First-principles data

crystal & symmetry & case & theory & remark & residual (zero-temperature) resistivity [micro-ohm cm] & ratio of residual resistivity ρ$_{0}$ to defect content [μΩ cm per % of sites] \\
\hline
CuAl2 & I4/mcm & randomly placed Zr atoms on Al sites, 11.9 per 100 lattice sites, or 18% of the Al sites, atoms at rest, averaged over directions & LDA + Kubo-Greenwood on PBEsol geometries & many defects may have changed form on relaxing & 111 & 9.3 \\
titanium disilicide & Fddd, No. 70 & random distribution of Rh on the Ti sublattice, mean over directions with stationary atoms, defect-to-lattice-site ratio 11.9:100, or 36% of the titanium positions & LDA + Kubo-Greenwood on PBEsol geometries & - & 257 & 22 \\